DFT results

Task: estimate the revTPSS result for Ga2AlP3 [Cm] (remark: doubtful: it includes the strain energy of another functional's geometry).
Answer: ΔE_f -0.44 eV per atom

Q: What does DFT (PBEsol) give for Pb4S3Se [P4/mmm, no. 123] (remark: doubtful: it includes the strain energy of another functional's geometry)?
A: The ΔE_f is -0.53 eV per atom.

Task: estimate the DFT-LDA result for Sc2AlInN4 [Cm] (remark: doubtful: it includes the strain energy of another functional's geometry).
Answer: ΔE_f -1.51 eV per atom

Task: estimate the MACE-MPA-0 (machine-learned potential) result for O2PtRb3 [P4_2/mnm, no. 136].
Answer: ΔE_f -1.04 eV per atom

Task: estimate the SevenNet-0 (machine-learned potential) result for thallium bismuth disulfide [P6_3/mmc, no. 194].
Answer: ΔE_f -0.43 eV per atom

Task: estimate the vdW-DF-C09 result for FeNiPt2 [P4/mmm, no. 123] (remark: doubtful: it includes the strain energy of another functional's geometry).
Answer: ΔE_f -0.16 eV per atom

Q: What does DFT-LDA give for AuLiSb [P4/nmm, no. 129]?
A: The ΔE_f is -0.20 eV per atom.

Q: What does DFT-LDA give for CuAlTe2 [P3m1]?
A: The ΔE_f is -0.23 eV per atom.